DFT results

[HSE06 hybrid DFT] Ca3Fe2O5Cl2 [I4/mmm], (105) surface, ending in half a plane of Ca over O, from the bulk band edges: electron affinity χ = 1.7 eV
[r2SCAN+rVV10] HfSiTe₄ [Cmc2₁, #36]: closest Si–Te contact distance = 2.62 Å, closest Te–Te contact distance = 2.74 Å, closest Hf–Si contact distance = 2.77 Å
[r2SCAN meta-GGA] Al₂Zn₂La [I4/mmm, #139], (101) face, Zn-terminated, with Al beneath: scalar surface stress ½ Tr f (positive if tensile) = 1.1 N/m
[r2SCAN meta-GGA] CrScC₂ [P6₃/mmc, #194], (0001) face, C-terminated, with Cr beneath and, on the other side, Sc-terminated, with C beneath: average surface formation energy = 2.86 J/m², azimuthally averaged mean surface stress (tensile > 0) = 2.1 N/m
[DD-RSH-CAM] barium tritelluride [P4̄2₁m, #113], fluorine atom occupying a tellurium lattice site, crystallographic site 4e, x/a = 0.2, y/b = 0.7, z/c = 0.5: (+/0) level relative to the valence band maximum = 0.46 eV, donor ionization energy (+/0) = 1.02 eV, acceptor ionization energy (0/−) = 0.57 eV, (0/−) level's depth below the conduction band minimum = 0.90 eV
[r2SCAN meta-GGA] GaInAg₂O₄ [P3̄m1, #164], (112̄0) face, GaInAg2O4-terminated, with GaInAg2O4 beneath, from the bulk band edges: ionisation energy = 5.3 eV
[r2SCAN+U] ZnVCrO₄ [I4₁/a, #88], disordered solid solution: volume = 10 Å³ per atom
[HSE06 hybrid DFT] scandium(III) sulfide [P1̄, #2], chlorine atom occupying a sulfur lattice site, Wyckoff site 2i, x = 0.35, y = 0.22, z = 0.38: (+/0) level relative to the valence band maximum = 2.19 eV, donor ionization energy (+/0) = 0.04 eV
[HSE06 hybrid DFT] Lu₆Ge₄O₁₇ [P2/c, #13], (102̄) face, O-terminated, with half a layer of O and Lu beneath, from the bulk band edges: ionisation energy = 7.8 eV
[HSE06 hybrid DFT] 2H-tungsten disulfide [P6₃/mmc, #194], rhenium–vacancy complex (Re(W)–V(S)): (+/0) level relative to the valence band maximum = 0.13 eV, donor ionization energy (+/0) = 1.38 eV, acceptor ionization energy (0/−) = 0.92 eV, (0/−) level's depth below the conduction band minimum = 0.59 eV
[PBE0] wurtzite beryllium oxide, boron–boron complex (B(Be)–B(Be)) (remark: the host may rearrange around B_Be–B_Be(-4); B_Be–B_Be(-4) may not be converged; B_Be–B_Be(-6) has rearranged away from the named sites; some electrons of B_Be–B_Be(-6) may be the host's own; B_Be–B_Be(-6) may not be converged): (4−/6−) level relative to the valence band maximum = 9.37 eV
[r2SCAN with HSE06 band edges] Sr3Ga2P4 [C2/c], C on P's site, site 8f at 0.16 0.08 0.58: free-to-bound emission linewidth at 300 K (electron capture in charge state 0) = 0.34 eV
[r2SCAN meta-GGA] lanthanum zirconate [Cmc2₁, #36], (010) face, LaO-terminated, with O beneath, from the bulk band edges: ionisation energy = 6.5 eV
[r2SCAN+U+rVV10] nickel perrhenate [C2/m, #12], (001) face, O-terminated, with Re beneath: E_surf = 0.2 J/m²
[r2SCAN meta-GGA] RuSi₄P₄ [P1, #1], (101) face, terminated by half a layer of P, with P and Si beneath and, on the other side, terminated by half a layer of P, with Si beneath: average surface formation energy = 1.47 J/m², azimuthally averaged mean surface stress (tensile > 0) = 2.9 N/m
[PBE0] alpha-Al2O3 [R-3c], Zr on Al's site next to interstitial H: pair binding energy ((Zr(Al)–Hᵢ)²⁺ formed from Zr(Al)⁺ + Hᵢ⁺, positive if bound) = -0.24 eV, pair binding energy ((Zr(Al)–Hᵢ)⁰ formed from Zr(Al)⁺ + Hᵢ⁻, positive if bound) = 2.22 eV, pair binding energy ((Zr(Al)–Hᵢ)⁻ formed from Zr(Al)⁰ + Hᵢ⁻, positive if bound) = 1.37 eV, pair binding energy ((Zr(Al)–Hᵢ)²⁻ formed from Zr(Al)⁻ + Hᵢ⁻, positive if bound) = 0.75 eV